Computed values

Formula & Space group & Functional & Result \\
\hline
Ag3 Na2 Zn1 & R$\bar{3}$m & r²SCAN & principal EFG component V$_{zz}$ at the Zn site -6.13 ×10²¹ V/m²; η of the EFG at Zn 0.00; unsigned quadrupole coupling constant (QCC) of Zn 18.1 MHz; highest-frequency Zn NQR line 5.43 MHz \\
S2 Se4 V2 W1 & P3m1 & r2SCAN+rVV10 & m$_e$* 0.97 m₀ \\